{"compound": "aluminum nitride", "system": "2D sheet", "method": "PBEsol", "lowest Γ-point phonon frequency excluding acoustic modes (imaginary reported as negative) [1/cm]": 407.5}
{"compound": "carbon dioxide", "space_group": "#227", "method": "LDA", "lowest Γ-point phonon frequency excluding acoustic modes (imaginary reported as negative) [1/cm]": -406.8, "⟨ε_∞⟩": 2.863}
{"compound": "stannous oxide", "system": "2D sheet", "method": "vdW-DF-cx", "lowest Γ-point phonon frequency excluding acoustic modes (imaginary reported as negative) [1/cm]": 93.07}
{"compound": "cadmium sulphide", "space_group": "#186", "system": "lattice parameters set to CdSe values", "method": "PBEsol", "lowest Γ-point phonon frequency excluding acoustic modes (imaginary reported as negative) [1/cm]": 50.37}
{"compound": "CaBr2", "space_group": "Pnnm", "system": "on the lattice of CaCl2", "method": "r²SCAN+D4", "lowest Γ-point phonon frequency excluding acoustic modes (imaginary reported as negative) [1/cm]": 26.31, "⟨ε_∞⟩": 3.374, "orientationally averaged refractive index in the long-wavelength limit": 1.837}
{"compound": "VF2", "space_group": "P42/mnm", "system": "+1% biaxial strain in the (001) plane, other dimensions held", "method": "PBE", "lowest Γ-point phonon frequency excluding acoustic modes (imaginary reported as negative) [1/cm]": 81.36}
{"compound": "In₂Sc₄BN₇", "space_group": "#44", "method": "MACE-MPA-0 (machine-learned potential)", "lowest Γ-point phonon frequency excluding acoustic modes (imaginary reported as negative) [1/cm]": -571.0}
{"compound": "8H-silicon carbide", "system": "+2% (0001) biaxial strain", "method": "PBEsol", "lowest Γ-point phonon frequency excluding acoustic modes (imaginary reported as negative) [1/cm]": 109.4, "⟨ε_∞⟩": 7.269, "observed": "unstrained SiC (α): electronic permittivity = 6.7 (from n squared)"}
{"compound": "ordered AlAs₀.₇₅Sb₀.₂₅", "space_group": "#8", "method": "SevenNet-l3i5+D3(BJ) (machine-learned potential)", "lowest Γ-point phonon frequency excluding acoustic modes (imaginary reported as negative) [1/cm]": 62.82}
{"compound": "ordered Mg₀.₇₅Zn₀.₂₅O", "space_group": "#221", "system": "+0.8% (001) biaxial strain", "method": "PBE", "lowest Γ-point phonon frequency excluding acoustic modes (imaginary reported as negative) [1/cm]": 172.2, "⟨ε_∞⟩": 3.746}
{"compound": "tetragonal potassium niobium oxide", "system": "+0.75% (001) biaxial strain", "method": "LDA", "lowest Γ-point phonon frequency excluding acoustic modes (imaginary reported as negative) [1/cm]": -156.2, "⟨ε_∞⟩": 6.146, "orientationally averaged refractive index in the long-wavelength limit": 2.479, "birefringence Δn (n_e − n_o)": -0.110, "observed": "unstrained KNbO3 (Amm2): electronic permittivity = 4.69, refractive index = 2.2912 (single crystal, at 600 nm); unstrained KNbO3 (orthorhombic, Amm2): size of the birefringence = 0.1789 (single crystal, at 532 nm)"}
{"compound": "GaTaO4", "space_group": "I41/amd", "method": "PBEsol", "lowest Γ-point phonon frequency excluding acoustic modes (imaginary reported as negative) [1/cm]": 109.8}
{"compound": "Ga₂AlP₃", "space_group": "#119", "system": "-1.6% (001) biaxial strain", "method": "PBE", "lowest Γ-point phonon frequency excluding acoustic modes (imaginary reported as negative) [1/cm]": 95.65}
{"compound": "Ge7Si", "space_group": "Amm2", "system": "+2.25% shear strain between [001] and [100]", "method": "r2SCAN", "lowest Γ-point phonon frequency excluding acoustic modes (imaginary reported as negative) [1/cm]": 64.85}
{"compound": "Al₂BN₃", "system": "2D sheet, strained +2% along both in-plane axes", "method": "PET-MAD-S 1.6 (machine-learned potential)", "lowest Γ-point phonon frequency excluding acoustic modes (imaginary reported as negative) [1/cm]": 194.1}
{"compound": "AlB2-type TiB2", "space_group": "P6/mmm", "system": "at 16 GPa", "method": "CHGNet 0.3.0 (machine-learned potential)", "lowest Γ-point phonon frequency excluding acoustic modes (imaginary reported as negative) [1/cm]": 234.9}
{"compound": "epsilon-iron", "method": "PBE", "remark": "doubtful", "lowest Γ-point phonon frequency excluding acoustic modes (imaginary reported as negative) [1/cm]": 234.3}
{"compound": "Ba₄PdO₆", "space_group": "#167", "method": "PBE", "lowest Γ-point phonon frequency excluding acoustic modes (imaginary reported as negative) [1/cm]": 53.40}
{"compound": "WMoCSi", "space_group": "#156", "method": "MACE-MPA-0 (machine-learned potential)", "lowest Γ-point phonon frequency excluding acoustic modes (imaginary reported as negative) [1/cm]": 101.8}
{"compound": "ordered Si₀.₅Ge₀.₅", "space_group": "#25", "system": "-1.5% (001) biaxial strain", "method": "Tersoff (force field)", "lowest Γ-point phonon frequency excluding acoustic modes (imaginary reported as negative) [1/cm]": 87.30}
{"compound": "ordered Ba₀.₅Sr₀.₅F₂", "space_group": "#129", "method": "vdW-DF-cx", "lowest Γ-point phonon frequency excluding acoustic modes (imaginary reported as negative) [1/cm]": 63.83}
{"compound": "gold monobromide", "space_group": "#138", "method": "r²SCAN+rVV10", "lowest Γ-point phonon frequency excluding acoustic modes (imaginary reported as negative) [1/cm]": 21.68}
{"compound": "SnSi₂C₃", "space_group": "#186", "method": "PBEsol", "lowest Γ-point phonon frequency excluding acoustic modes (imaginary reported as negative) [1/cm]": 71.61, "⟨ε_∞⟩": 7.998, "orientationally averaged refractive index in the long-wavelength limit": 2.828, "birefringence Δn (n_e − n_o)": 0.110}
{"compound": "La2YAlO6", "space_group": "P4/mmm", "method": "MACE-MPA-0 (machine-learned potential)", "lowest Γ-point phonon frequency excluding acoustic modes (imaginary reported as negative) [1/cm]": -254.5}